First-principles data

Task: estimate the r2SCAN molecular dynamics result for the recoil ejection of Cu from the surface of clean (110)-oriented copper surface (kick along the outward normal to the Cu atom, which has 7 Cu-Cu bonds to the surface and is outermost, 0.72 nm² cell at 0 K, one trajectory after a recoil of 4.723 eV).
Answer: kinetic energy of the Cu along the normal (at 14.92 fs) 4.23 eV, kinetic energy of the Cu along the normal (at 30.73 fs) 3.33 eV, kinetic energy of the Cu along the normal (at 45.58 fs) 2.57 eV, kinetic energy of the Cu along the normal (at 66.41 fs) 1.78 eV, kinetic energy of the Cu along the normal (at 87.26 fs) 1.23 eV and kinetic energy of the Cu along the normal (at 118.49 fs) 0.72 eV